Simulation summary

Compound	Case	Theory	Remark	log10 A (s⁻¹), reaction from the adsorbed state, 250 °C	log10 k_fwd (k_fwd in s⁻¹, adsorbed reactant) at 250 °C
O-terminated TiN(111) with 1 ML O on the sites of the next N layer and H on 1/3 of the O atoms	reaction O-[C6H11]* + Ru(EtCp)2 → O-Ru(EtCp)* + [C6H11]EtCp (Ru(EtCp)2 = bis(ethylcyclopentadienyl)ruthenium) at a full inhibitor layer of 3-hexyne (bound by hexyne + H* → C6H11*; 3.1 per nm²), less one molecule per cell,, 1.62 nm² supercell, gas pressure 10 Pa	transition-state theory on r2SCAN+rVV10	not checked against measurements; a surface atom is drawn up, over an unknown barrier; from a constrained structure, not a true saddle; other bonds change too; with estimated vibrations	13.5	-38.5